Simulation summary

Task: estimate the r2SCAN+rVV10 with HSE06 band edges result for interstitial H in CsLiHgTe2 (I-4m2).
Answer: ε(+/-) − E_v 1.32 eV and E_c − ε(+/-) 0.18 eV

Q: What does hybrid DFT (HSE06) give for a N–Zr defect pair (N(O)–Zr(Sc)) in bixbyite scandia?
A: The ε(3+/2+) − E_v is 1.42 eV, the E_c − ε(3+/2+) is 4.27 eV, the ε(2+/+) − E_v is 1.57 eV, the E_c − ε(2+/+) is 4.12 eV, the ε(+/0) − E_v is 1.64 eV and the E_c − ε(+/0) is 4.05 eV.

Q: What does DD-RSH-CAM give for O-site C in bismuth oxyiodate (No. 29) (on the 4a site, fractional coordinates 0.15, 0.7, 0.23) (remark: further charges may be stable)?
A: The ε(4+/2+) − E_v is 1.75 eV, the E_c − ε(4+/2+) is 2.48 eV, the ε(2+/-) − E_v is 2.74 eV, the E_c − ε(2+/-) is 1.48 eV, the ε(-/2-) − E_v is 2.76 eV and the E_c − ε(-/2-) is 1.47 eV.

Q: What does DD-RSH-CAM give for interstitial H in tungsten molybdenum selenide W₂MoSe₆ (No. 187)?
A: The ε(+/0) − E_v is 1.20 eV and the E_c − ε(+/0) is 0.35 eV.